Simulation summary

When CdSe4V2 [Fd-3m, no. 227] is calculated with SCAN, the total magnetic moment per atom is 0.57 μB per atom.
When CaGeIn2Si [I4mm, no. 107] is calculated with SevenNet-0 (machine-learned potential) (remark: without LO-TO splitting), the top zone-centre optical mode is 267 1/cm.
When cubic HfO2 [Fm-3m] is calculated with revPBE, the hole eff. mass (directional harmonic avg.) is 0.741 m₀.
When MoV3W4Zr2 [Cmm2, no. 35] is calculated with PBEsol, the atomic volume is 15.7 Å3/atom.
We ran MACE-MPA-0 (machine-learned potential) on NaLiMn2Se4 [Pm] and found that its enthalpy of formation is -0.58 eV per atom.
We ran RPBE on a 2D sheet of CrSnTe3 and found that its electron affinity is 4.46 eV.
When CrMoN2 [P-3m1, no. 164] ((10-10)-plane biaxial strain: +0.5%) is calculated with MACE-MPA-0 (machine-learned potential), the E_strained − E_unstrained is 1.043 meV per atom and the mean in-plane stress (negative in compression) is 3.649 GPa.
We ran PBE on TiW [Pm-3m, no. 221] and found that its density of states within about 0.2 eV of the Fermi energy is 1.687 states/eV per atom and its Fermi velocity averaged over the Fermi surface is 4.422 10⁵ m/s.